| crystal | space group | case | method | remark | result |
|---|---|---|---|---|---|
| Ni2GeSi | Pmc2_1, No. 26 | - | PBEsol | without LO-TO splitting | highest phonon wavenumber at q = 0 (without LO–TO splitting) 382 1/cm |
| PdNiGe2(100) | Pmn2_1, No. 31 | 3.5 Å thick | PBEsol | - | average nearest-neighbor distance 2.437 Å; separation of the film's two opposite outermost atomic planes 2.652 Å; shortest interatomic distance d_min 2.437 Å |